DFT results

With DFT-r2SCAN, we obtain for InSb₂O₄Cl (#123) an absorption edge at α = 10 μm⁻¹ of 3.604 eV, a reflectivity at 589 nm of 18.87 %, a n at 589 nm of 2.535, an extinction coefficient κ (λ = 589 nm) of 0.035, a n at 193 nm of 2.053 and an extinction coefficient κ (λ = 193 nm) of 1.885. With DFT-r2SCAN, we obtain for a nickel substitutional on cobalt in Ru₅Co (#164) (16.7% Ni) a mean density of states in a window of roughly ±0.4 eV centred on E_F of 0.851 states/eV per atom, a spin polarization near the Fermi level of -6.64 % and a maximum site-projected spin moment of 1.722 Bohr magnetons. Calculations on the (001) surface of EuIrSn2 (Cmcm) (7.5 Å film) with DFT-HSE06 yield a mean density of states in a window of roughly ±0.2 eV centred on E_F of 0.428 states/eV per atom, a spin polarization near the Fermi level of 10.23 % and a maximum site-projected spin moment of 6.936 Bohr magnetons. With DFT-HSE06, we obtain for a hafnium substitutional on scandium in Y₅Sc₄In₄ (#2) (1 in 8) a mean density of states in a window of roughly ±0.4 eV centred on E_F of 0.663 states/eV per atom. Calculations on BaSiF₆ (#225) with optB88-vdW yield a computed smallest valence-to-conduction band gap at the same k-point of 6.680 eV. With HISS, we obtain for a neutral Se vacancy in MgAl2Se4 (I-4) (56-atom cell) a computed largest energy gap near the Fermi level of 3.479 eV and a computed E_LUMO − E_HOMO of 3.479 eV. With DFT-HSE06, we obtain for the (11-20) surface of RhPt2Zn (R-3m) (9.6 Å film) (remark: doubtful: it includes the strain energy of another functional's geometry) a surface energy of 1.9 J/m2. With DFT-r2SCAN, we obtain for the (101) surface of MgY₈S₄ (#87) (11.0 Å film) (remark: doubtful: it includes the strain energy of another functional's geometry) a surface energy of 1.2 J/m2. Calculations on a neutral La interstitial in La3Rh4Ga2 (C2/m) (27-atom cell, from the pure elements) with DFT-HSE06 (remark: doubtful: it includes the strain energy of another functional's geometry) yield a defect formation energy of 2.1 eV. Calculations on a neutral tin-on-gold antisite (6-fold site) in Au₇GaSn₂Sb₂ (#139) (24-atom cell, from the pure elements) with r2SCAN+SOC (remark: doubtful: it includes the strain energy of another functional's geometry) yield a defect formation energy of 0.6 eV. Calculations on ScNi₉Ge₂ (#123) with r2SCAN+rVV10 yield a mean density of states in a window of roughly ±0.4 eV centred on E_F of 0.744 states/eV per atom. With DFT-PBEsol, we obtain for the (100) surface of CsRb₄F₅ (#12) (17.4 Å film) an EA of 1.2 eV. With SG4, we obtain for Nb8Co12GaSiGe2 (P3m1) a mean density of states in a window of roughly ±0.4 eV centred on E_F of 1.199 states/eV per atom. With MS-B86bl, we obtain for a (001) film of Ba2LaO3 (about 12 Å thick (on the ordered crystal's own axes), with Ca for the outermost Ba) a WF of 2.7 eV. With DD-r2SCANH, we obtain for a rhodium substitutional on silicon in Si₂N₂O (#36) (1 in 12) (remark: doubtful) a computed largest energy gap near the Fermi level of 3.707 eV. Calculations on an antimony substitutional on palladium in Pd₃In (#221) (1 in 24) with TM yield a mean density of states in a window of roughly ±0.4 eV centred on E_F of 0.474 states/eV per atom. Calculations on a thallium substitutional on cadmium in Cd₂HgO₃ (#166) (1 in 8) with SevenNet-0 (machine-learned potential) yield a ΔE_sub of 0.7 eV. With HSE03, we obtain for the (110) surface of Ti₃CuZn₂ (#123) (7.8 Å film) a WF of 3.9 eV. Calculations on the (110) surface of Zr₃ZnN (#63) (12.7 Å film) with CHGNet 0.3.0 (machine-learned potential) yield a surface energy of 1.2 J/m2. Calculations on the (010) surface of Zr₂NiCu (#11) (8.3 Å film) with BLYP yield a mean density of states in a window of roughly ±0.2 eV centred on E_F of 1.005 states/eV per atom. With DFT-r2SCAN, we obtain for Ba₂Sr₃CaO₆ (#5) an E_f of -2.9 eV per atom. With SG4, we obtain for a germanium substitutional on indium (4-fold site) in MgLa₂Zn₄In₃ (#21) (1 in 9) a mean density of states in a window of roughly ±0.4 eV centred on E_F of 0.377 states/eV per atom. Calculations on CuAgBiF8 (Cm) with HSE06+D3(BJ) (remark: doubtful: it includes the strain energy of another functional's geometry) yield an E_f of -1.6 eV per atom. With DFT-PBEsol, we obtain for V₄ZnAlC₂ (#187) a bulk elastic modulus of 178 GPa. With revTPSS, we obtain for LaPd₄Hg (#216) an E_f of -0.6 eV per atom. With DFT-r2SCAN, we obtain for CaNiPd3Ga6 (P-6m2) a volumetric mass density of 7.749 g/cm3, a mean nearest-neighbor separation of 2.569 angstrom, a lattice constant a of 7.288 angstrom, a length of lattice vector c of 3.897 angstrom, a mean Pd–neighbor distance (8 nearest neighbors) of 2.654 angstrom and a mean Ni–neighbor distance (8 nearest neighbors) of 2.499 angstrom. Calculations on a 2D sheet of HfP₂O₆F₂ (#164) (3 layers) with HISS+SOC yield a computed smallest valence-to-conduction band gap at the same k-point of 7.851 eV. With DFT-r2SCAN, we obtain for CaAg₂Ga₂ (#139) a lattice constant a of 4.410 angstrom and a length of lattice vector c of 10.54 angstrom. With DFT-r2SCAN, we obtain for neutral hydrogen at an interstitial site in MoZnInF₆ (#149) (27-atom cell) a net spin magnetic moment per cell of 8 Bohr magnetons and a maximum site-projected spin moment of 1.994 Bohr magnetons. With BLYP, we obtain for HfZrCSb (#186) a mean density of states in a window of roughly ±0.4 eV centred on E_F of 0.478 states/eV per atom. With r2SCAN50, we obtain for Cu₂InAlO₄ (#44) a computed largest energy gap near the Fermi level of 6.082 eV and a computed E_LUMO − E_HOMO of 6.082 eV. Calculations on the (100) surface of La₂AgSn₂ (#127) (11.4 Å film) with rMS-RPBEl yield a mean density of states in a window of roughly ±0.2 eV centred on E_F of 0.729 states/eV per atom.